First-principles data

When Zn4S2SeTe in P3m1, trigonal (+2% uniaxial strain along [0001], other dimensions held) is calculated with DFT-r2SCAN, the mean electron mass is 0.16 m_e.

When C10H16N2O2 in P-1 (at 1.5 GPa) is calculated with evGW@r2SCAN, the computed smallest direct gap is 5.876 eV.

We ran DFT-PBEsol on ScBaGeF in P4/nmm, tetragonal (remark: doubtful) and found that its hole mass (harmonic mean over directions) is 0.985 m_e.

We ran DFT-PBEsol on neodymium cuprate in I4/mmm, tetragonal (at 3 GPa) and found that its lattice constant a is 3.876 Å, its lattice constant c is 11.64 Å, its density is 7.901 g/cm³, its mean distance to the nearest neighbour is 2.138 Å, its shortest distance from O to its first shell of neighbours is 1.938 Å and its longest distance from O to its first shell of neighbours is 2.287 Å. Experiment gives Nd2CuO4 (tetragonal, I4/mmm) at ambient pressure a = 3.942, c = 12.165 Å (ceramic, 298 K, powder X-ray diffraction) and a density of 7.3 g/cm³.

We ran DFT (LDA) on C3H9ClSi in P2_1/m, monoclinic (at 4 GPa) and found that its hole mass (harmonic mean over directions) is 1.425 m_e.

When the hafnium tantalum vanadium oxide HfTaV2O6 in R3, rhombohedral is calculated with DFT-r2SCAN, the volume is 11.3 Å³/atom.

When Al2Pt3Cu2 intermetallic in R3m, rhombohedral is calculated with PET-OMat-S (machine-learned potential), the energy of formation is -0.38 eV/atom.

When Ba3MgTa2O9 in P-3m1 (at 6 GPa) is calculated with HLE17, the mean electron mass is 0.87 m_e.

When Cu2MgGeSe4 in I-4, tetragonal (on the lattice of MgCu2SnSe4) is calculated with DFT-HSE06, the computed band gap is 1.10 eV.

We ran DFT-PBEsol on SrPd3Cu2 intermetallic in P6/mmm, hexagonal and found that its energy of formation is -0.35 eV/atom.

We ran DFT-r2SCAN on TaNi5 in P4/mmm and found that its net moment is 0.24 μB/atom.

When CoPt2Ge4 in C2/m is calculated with DFT-PBEsol, the computed band gap is 0.00 eV.

We ran PBEsol+SOC on the hafnium tungsten vanadium selenide Hf2WV2Se10 in P-3m1, trigonal and found that its net moment is 0.14 μB/atom.

We ran WC on barium digermanide in P6/mmm, hexagonal (on the lattice of BaSi2) and found that its density of states within about 0.2 eV of the Fermi level is 0.598 states/eV per atom and its mean Fermi velocity is 5.761 10⁵ m/s.

When C4H4I2CdN2 in C2/c, monoclinic is calculated with HSE06+D3(BJ), the computed band gap is 2.72 eV.

We ran DFT-r2SCAN on Co2Ni3Cu2Al7 intermetallic in Amm2, orthorhombic (-3% biaxial strain in the (010) plane) and found that its density of states within about 0.4 eV of the Fermi level is 0.346 states/eV per atom, its energy relative to the unstrained cell is 27.44 meV/atom and its mean in-plane stress, positive in tension is -13.10 GPa.